DFT results

We ran r²SCAN on cubic Y4Pd12In (Im-3m, #229) and found that its nearest neighbours (Pd–In) is 2.55 Å, its nearest neighbours (Pd–Pd) is 2.72 Å and its nearest neighbours (Y–Pd) is 3.00 Å.